With HSEsol, we obtain for a neutral Mg vacancy in α-MgH2 [P42/mnm] (48-atom cell) a theoretical widest gap near the Fermi level of 3.655 eV, a theoretical gap between filled and empty levels of 0.000 eV, a net spin moment of the cell of 2 μB and a largest spin moment on one atom of 0.184 μB.
With rVV10, we obtain for an isolated sheet of TaTi2Se6 [C2/m] (layer count 2) a density of states within about 0.2 eV of the Fermi level of 0.485 states/eV per atom.
With DFT-PBE, we obtain for a Ga substitutional on Si (GaSi) in Mg2SiO4 [Fd-3m] (x_Ga = 25%) a net spin moment of the cell of 0.999 μB and a largest spin moment on one atom of 0.093 μB.
With DFT-r2SCAN, we obtain for the (110) surface plane of CoNiAl2 [P4/mmm] (10.2 Å thick) (remark: doubtful) a work function of 4.83 eV.
When bulk Nb2O5 (phase not stated) is measured, the band gap is 3.41 eV. Calculations on the (100) surface plane of R-Nb2O5 [C2/m] (19.3 Å thick) with DFT (LDA) yield a theoretical band gap of 1.27 eV.
With DFT-PBEsol, we obtain for a neutral Si-site vacancy (VSi) (next to 3 Co and 1 Ni) in Co3NiSi8 [Cmmm] (supercell size: 24 atoms, reference: pure elements) a formation energy of 2.72 eV.
Calculations on the (100) surface plane of PtNiSi2 [Pmn21] (3.5 Å thick) with DFT-PBEsol yield a surface energy of 1.87 J/m².
Calculations on VMoN2 [P63/mmc] with DFT-r2SCAN yield a density of states within about 0.2 eV of the Fermi level of 0.274 states/eV per atom.
Calculations on FeCo2Ni [P4/mmm] with PET-OMat-S (machine-learned potential) yield a shear modulus (Hill average) of 82.55 GPa, a Young's modulus (Hill average) of 213.8 GPa, an elastic constant C11 of 235.9 GPa, an elastic constant C12 of 151.3 GPa, an elastic constant C13 of 143.8 GPa and an elastic constant C33 of 215.9 GPa.
With DFT-r2SCAN, we obtain for Ti2NbCN2 [Imm2] a lattice constant a of 3.063 Å, a lattice constant b of 4.309 Å, a lattice constant c of 9.240 Å, a density of 6.226 g/cm³, a mean distance to the nearest neighbour of 2.126 Å and a shortest distance between two atoms of 2.091 Å.
With PBE+D3(BJ), we obtain for a neutral Zr-site vacancy (VZr) in HfZrS3Te [P3m1] (periodic cell with 24 atoms) a mean outward shift of the defect site's first shell of neighbours of -0.117 Å and a largest shift of a host atom of 0.322 Å.
With PBE+D3(BJ), we obtain for a neutral Se-site vacancy (VSe) in Ta2Se [P4/nmm] (24-atom supercell, Ta-rich conditions) a formation energy of 1.42 eV.
Calculations on the (110) surface plane of Heusler MnNi2Sb (6.3 Å thick) with DFT-r2SCAN yield a magnetic moment of 1.17 μB per atom.
With DFT-PBE, we obtain for a neutral C-site vacancy (VC) (site 2 of 5) in C5Si [P3m1] (biaxial ε_∥ = +0.75% in (0001) ({111} in cubic indices), 54 atoms/cell) a theoretical widest gap near the Fermi level of 0.308 eV and a theoretical gap between filled and empty levels of 0.308 eV.
With DFT-r2SCAN, we obtain for a neutral Si-site vacancy (VSi) in 2H-SiC (48-atom supercell, C-rich conditions) (remark: doubtful: the cell isn't fully relaxed) a formation energy of 7.43 eV.
With DFT-PBEsol, we obtain for Cs2BiSbO4 [C2] a mean electronic relative permittivity of 3.667.
With DFT-PBEsol, we obtain for a neutral S-on-Ga antisite defect (SGa) (next to 1 Ga and 3 Se) in a sheet of Ga2SeS (periodic cell with 36 atoms) (remark: doubtful) a work function of 5.72 eV.
With DFT-r2SCAN, we obtain for the (11-20) surface of Ga13C2 [R-3m] (7.6 Å film) a density of states within about 0.2 eV of the Fermi level of 0.236 states/eV per atom.
Calculations on the (11-20) surface plane of WMoN2 [P3m1] (4.4 Å thick) with DFT-PBE yield a surface energy of 1.29 J/m².
Calculations on the (11-20) surface plane of SnGeSTe [R3m] (4.1 Å thick) with HSE06@PBE yield a theoretical smallest direct gap of 1.861 eV.
With PBE+D3(BJ), we obtain for an isolated sheet of Mn2FeO6 [Cmce] (layer number N = 1) (remark: not the ground state) a theoretical band gap of 0.00 eV.
Calculations on an isolated sheet of Mo2SeTe3 [Pm] (layer count 2) with PBE+D3(BJ) yield a density of states within about 0.2 eV of the Fermi level of 0.333 states/eV per atom.
With DFT-PBEsol, we obtain for the (11-20) surface plane of In2GaAs2Sb [P3m1] (6.5 Å thick) an ionization energy of 4.89 eV.
With DFT-PBEsol, we obtain for the (11-20) surface plane of wurtzite SnC [P63mc] (H-terminated 5.3 Å slab) a surface energy relative to the bulk and H2 molecules of -0.312 J/m².
With DFT-r2SCAN, we obtain for the (100) surface of PdNiGe2 [Pmn21] (5.3 Å film) a work function of 4.48 eV.
With PET-OMAD-S (machine-learned potential), we obtain for a neutral P-site vacancy (VP) (site 2 of 6) in TaNbP2 [Cm] (supercell size: 36 atoms, reference: pure elements) a formation energy of 4.33 eV.
With DFT-PBEsol, we obtain for a Ba substitutional on La (BaLa) in LaPt5 [P6/mmm] (on 1 of 6 sublattice sites) a substitution energy of 1.67 eV.
With DFT-PBEsol, we obtain for the (11-20) surface plane of Sc3InN4 [R-3m] (4.8 Å thick) a work function of 3.67 eV.
With DFT-PBEsol, we obtain for a neutral Rh-site vacancy (VRh) in C15 YRh2 (24-atom supercell, Rh-rich conditions) a formation energy of 2.48 eV.
Calculations on B19 MgCd with DFT-PBE (remark: doubtful) yield a mean Fermi velocity of 9.039 10⁵ m/s.
With DFT-PBE, we obtain for Bi substituting for Se (next to 1 Sn and 2 Ti) in a sheet of TiSnSe4 (12.5% Bi) (remark: doubtful) a work function of 5.13 eV.
With PBE+D3(BJ), we obtain for Pt4SeS7 [P3m1] (remark: doubtful: it relaxed to a cell whose proportions differ from the given one's by over 8%) a bulk modulus of 62 GPa.